Computed values

RbMg₃CdSb₃ [Pmm2, No. 25] by r²SCAN+rVV10 -> hole effective mass along the c axis 0.40 m₀, m*h,a 1.0 m₀, mh* along b 1.1 m₀